MoTi (space group Pm-3m) by DFT-HSE06 -> theoretical band-gap energy 0.00 eV
CoIr7 (space group Fm-3m, No. 225) by r²SCAN+SOC -> magnetic moment 0.41 μB per atom
Al2BGaP4 (space group R3m, No. 160) by DFT-r2SCAN -> heat of formation -0.42 eV/atom
B4CaSc (space group P6/mmm, No. 191) by DFT-r2SCAN -> DOS within ~0.2 eV of EF 0.194 states/eV per atom, orientationally averaged unscreened plasma frequency 3.945 eV, bare in-plane plasma frequency ωp,ab 4.739 eV, c-axis Drude plasma frequency 1.330 eV, orientationally averaged ρλ figure of merit 19.72 10⁻¹⁶ Ω m², basal-plane ρλ 13.75 10⁻¹⁶ Ω m²